Simulation summary

crystal; case; functional; remark; mean Born effective charge of Tm [e]; mean Born effective charge of Hf [e]; mean Born effective charge of O [e]
tetragonal (P42/nmc) HfO2 with Tm on 12.5% of the cation sites and compensating vacancies on 3.12% of the O sites; stress-free, one quasi-random Hf28Tm4O62 cell; r2SCAN+rVV10; "the tetragonal cell is distorted, and is tetragonal only on average; the cell is held, and may deform if free; the atoms moved further after the cell was relaxed, which leaves some stress; nearer to cubic than to tetragonal"; 3.96; 5.17; -2.59